Computed values

At the level of a mean-field microkinetic model on rev-vdW-DF2 (worse than guessing on published processes), thermal ALD of Ni2Al3 on Al-terminated Ni2Al3(10-11) from Ni(iPr-amd)2, then Al(N(CH3)2)3, then H2 (doses: 10 Pa for 2 s then 100 Pa for 10 s then 100 Pa for 10 s, with 5 s purges, iPr-amd: N,N'-diisopropylacetamidinate) (remark: this model missed its lab check; the precursor already loosens a ligand as it lands; the model has no sink for the precursor's carbon, so any that stays limits growth; saturation is unsure, as dense layers rebuild the surface; growth, off the film's composition, with solid AlN favoured; the co-reactant alone keeps depositing its own metal; not yet steady) shows a net growth per cycle (GPC) of Al at 400 °C of 0.00 atoms/nm² and a net growth per cycle (GPC) of Ni at 400 °C of 0.32 atoms/nm².